Compound & Space group & Case & Functional & Remark & Result \\
\hline
hexagonal ordered CaCuP$_{0.5}$As$_{0.5}$ & #187 & neutral phosphorus-site vacancy, 24 atoms per supercell & TM & doubtful: the cell isn't fully relaxed & density of states N(E) averaged over approximately E$_{F}$ ± 0.4 eV 0.260 states/eV per atom \\
orthorhombic Sc-Co-Sn compound ScCoSn$_{4}$ & #69 & neutral tin-site vacancy (site 1 of 2), vs. pure elements, 24 atoms/cell & vdW-DF2 & doubtful: it includes the strain energy of another functional's geometry & defect formation enthalpy ΔH$_{f}$ 0.05 eV \\
orthorhombic V$_{2}$ZrCrN$_{4}$ (vanadium zirconium chromium nitride) & #47 & - & HSE06 hybrid DFT & - & formation energy -1.27 eV per atom \\
trigonal ordered In$_{0.125}$Ga$_{0.25}$Al$_{0.625}$N & #156 & cadmium replacing indium, 1 out of 4 & DFT-LDA & - & calculated largest gap near E$_{F}$ 1.462 eV; calculated gap between the highest occupied and lowest unoccupied levels 0.000 eV \\